{"compound": "Tl₆SiGeF₁₄", "space_group": "Cmmm", "method": "PET-MAD-S 1.6 (machine-learned potential)", "remark": "doubtful: the cell and its end members may not have kept one structure", "energy of mixing from Tl3GeF7 and Tl3SiF7 in the P4/mbm structure [meV/atom]": 0.194}